First-principles data

Formula, Symmetry, Theory, Remark, Result
BaSr3Mg2Sb4, Cm, MACE-MPA-0 (machine-learned potential), -, G_H 14.42 GPa; Hill Young's modulus E_H 37.34 GPa; Poisson's ratio (Voigt–Reuss–Hill average) 0.294; longitudinal sound speed in the polycrystalline material 3.365 km/s; polycrystalline transverse sound velocity 1.816 km/s; Debye characteristic temperature from elastic data 183.6 K
ZnScZr₂, P4mm, MACE-MPA-0 (machine-learned potential), -, G_H 33.38 GPa; Hill Young's modulus E_H 87.00 GPa; second-order elastic constant C11 118.7 GPa; second-order elastic constant C12 36.18 GPa; second-order elastic constant C13 66.16 GPa; second-order elastic constant C33 88.58 GPa
RbK4AuBi2, R-3m, MACE-MPA-0+D3(BJ) (machine-learned potential), -, G_H 6.21 GPa; Hill Young's modulus E_H 16.71 GPa; second-order elastic constant C11 33.80 GPa; second-order elastic constant C12 14.96 GPa; second-order elastic constant C13 7.72 GPa; second-order elastic constant C33 34.92 GPa
ScGaAl2N4, P-42m, MACE-MPA-0 (machine-learned potential), -, G_H 84.42 GPa; Hill Young's modulus E_H 218.0 GPa; second-order elastic constant C11 230.0 GPa; second-order elastic constant C12 142.2 GPa; second-order elastic constant C13 140.6 GPa; second-order elastic constant C33 260.9 GPa
CdHg2S3, Cmc21, PBEsol, -, G_H 16.07 GPa; Hill Young's modulus E_H 44.28 GPa; Poisson's ratio (Voigt–Reuss–Hill average) 0.378; longitudinal sound speed in the polycrystalline material 3.488 km/s; polycrystalline transverse sound velocity 1.547 km/s; Debye characteristic temperature from elastic data 177.5 K
Cs₂ThAu₂Se₄, C2/m, PBEsol, -, G_H 8.88 GPa; Hill Young's modulus E_H 23.31 GPa; Poisson's ratio (Voigt–Reuss–Hill average) 0.313; longitudinal sound speed in the polycrystalline material 2.158 km/s; polycrystalline transverse sound velocity 1.126 km/s
MgGa₂, R3̄m, SevenNet-0 (machine-learned potential), -, G_H 11.32 GPa; Hill Young's modulus E_H 31.36 GPa; second-order elastic constant C11 52.39 GPa; second-order elastic constant C12 38.36 GPa; second-order elastic constant C13 42.38 GPa; second-order elastic constant C33 60.87 GPa
MgWRh₂, P4/mmm, PET-OMat-S (machine-learned potential), -, G_H 89.33 GPa; Hill Young's modulus E_H 227.2 GPa; second-order elastic constant C11 312.7 GPa; second-order elastic constant C12 91.81 GPa; second-order elastic constant C13 119.4 GPa; second-order elastic constant C33 216.9 GPa
Be2Cd3SSe4, Imm2, PET-MAD-S 1.6 (machine-learned potential), -, G_H 25.50 GPa; Hill Young's modulus E_H 66.59 GPa; Poisson's ratio (Voigt–Reuss–Hill average) 0.306; longitudinal sound speed in the polycrystalline material 4.229 km/s; polycrystalline transverse sound velocity 2.237 km/s; Debye characteristic temperature from elastic data 262.1 K
La₂AlSn, Amm2, MACE-MPA-0 (machine-learned potential), -, G_H 26.46 GPa; Hill Young's modulus E_H 67.15 GPa; Poisson's ratio (Voigt–Reuss–Hill average) 0.269; longitudinal sound speed in the polycrystalline material 3.822 km/s; polycrystalline transverse sound velocity 2.149 km/s; Debye characteristic temperature from elastic data 227.4 K
Co₃Al₂Ga, P3̄m1, PET-OMAD-S (machine-learned potential), -, G_H 97.15 GPa; Hill Young's modulus E_H 247.3 GPa; max. Γ phonon freq. (computed cell) 358.0 cm⁻¹; formation energy referenced to the Pm3̄m phases of CoAl and CoGa -3.172 meV/atom; Poisson's ratio (Voigt–Reuss–Hill average) 0.273; longitudinal sound speed in the polycrystalline material 6.500 km/s
Mo₃SSe₅, P3m1, r2SCAN+rVV10, -, G_H 30.34 GPa; Hill Young's modulus E_H 74.63 GPa; second-order elastic constant C11 165.2 GPa; second-order elastic constant C12 5.50 GPa; second-order elastic constant C13 25.78 GPa; second-order elastic constant C33 41.27 GPa
Sr₃CaN₂Br₂, R3̄m, SevenNet-0 (machine-learned potential), -, G_H 27.65 GPa; Hill Young's modulus E_H 69.34 GPa; second-order elastic constant C11 83.51 GPa; second-order elastic constant C12 28.75 GPa; second-order elastic constant C13 29.78 GPa; second-order elastic constant C33 79.21 GPa
CsRbLi₂Se₂, P4mm, SevenNet-l3i5 (machine-learned potential), -, G_H 11.78 GPa; Hill Young's modulus E_H 29.25 GPa; second-order elastic constant C11 39.79 GPa; second-order elastic constant C12 8.37 GPa; second-order elastic constant C13 12.74 GPa; second-order elastic constant C33 24.82 GPa
iridarsenite (IrAs2), P21/c, PBEsol, -, G_H 104.8 GPa; Hill Young's modulus E_H 261.1 GPa; Poisson's ratio (Voigt–Reuss–Hill average) 0.245; longitudinal sound speed in the polycrystalline material 5.353 km/s; polycrystalline transverse sound velocity 3.110 km/s
MnRhPtIn, F-43m, HSE06, doubtful: the cell is unstable against strain in DFT, G_H 55.20 GPa; Hill Young's modulus E_H 148.9 GPa; second-order elastic constant C11 194.2 GPa; second-order elastic constant C12 148.6 GPa; second-order elastic constant C44 98.35 GPa; Poisson's ratio (Voigt–Reuss–Hill average) 0.348